DFT results

Within SevenNet-0 (machine-learned potential), Ti4NbC2N3 [R3m] is found to have a Voigt–Reuss–Hill shear modulus of 140.5 GPa, an E_VRH of 362.8 GPa, an elastic stiffness constant C11 of 466.0 GPa, an elastic stiffness constant C12 of 188.1 GPa, an elastic stiffness constant C13 of 216.9 GPa and an elastic stiffness constant C33 of 430.9 GPa.
Within GGA-PBEsol, MgCdZnO3 [#156] is found to have a Voigt–Reuss–Hill shear modulus of 67.01 GPa, an E_VRH of 176.6 GPa, an elastic stiffness constant C11 of 251.6 GPa, an elastic stiffness constant C12 of 116.0 GPa and an elastic stiffness constant C13 of 108.3 GPa.
Within PET-OMat-S (machine-learned potential), TiPdSi2 [#26] is found to have a Voigt–Reuss–Hill shear modulus of 45.32 GPa and an E_VRH of 122.6 GPa.
Ta9FeCoS6 [#174] was studied in SevenNet-l3i5 (machine-learned potential), where its Voigt–Reuss–Hill shear modulus equals 27.04 GPa, its E_VRH equals 74.38 GPa, its maximum zone-centre phonon frequency ω_max of the modelled cell equals 380.9 cm⁻¹, its ν (Hill average) equals 0.375, its polycrystalline longitudinal elastic wave velocity vl equals 3.608 km/s and its vt (polycrystal) equals 1.612 km/s.
Within PET-OMAD-S (machine-learned potential), Zr5Al2C3 [#166] is found to have a Voigt–Reuss–Hill shear modulus of 83.28 GPa, an E_VRH of 204.1 GPa, an elastic stiffness constant C11 of 250.7 GPa, an elastic stiffness constant C12 of 75.50 GPa, an elastic stiffness constant C13 of 67.85 GPa and an elastic stiffness constant C33 of 199.2 GPa.
Ba2SrSn3O9 [#164] was studied in rigid-ion Morse (force field), where its Voigt–Reuss–Hill shear modulus equals 91.86 GPa, its E_VRH equals 229.9 GPa, its maximum zone-centre phonon frequency ω_max of the modelled cell equals 808.4 cm⁻¹, its energy of mixing ΔE_mix (reference states: BaSnO3 and SrSnO3, both in space group Pm-3m) equals 1.451 meV/atom, its ν (Hill average) equals 0.251 and its polycrystalline longitudinal elastic wave velocity vl equals 6.336 km/s.
Within PET-OMAD-S (machine-learned potential), Mg2Be4PN3 [#8] is found to have a Voigt–Reuss–Hill shear modulus of 82.48 GPa, an E_VRH of 204.2 GPa, a maximum zone-centre phonon frequency ω_max of the modelled cell of 894.9 cm⁻¹, an energy of mixing ΔE_mix (reference states: MgBe2N2 and MgBe2P2, both in space group P-3m1) of 187.3 meV/atom, a ν (Hill average) of 0.238 and a polycrystalline longitudinal elastic wave velocity vl of 9.336 km/s.
Within GFN1-xTB (tight binding), Pb6SSe5 [#12] is found to have a Voigt–Reuss–Hill shear modulus of 48.19 GPa, an E_VRH of 124.5 GPa and a ν (Hill average) of 0.292.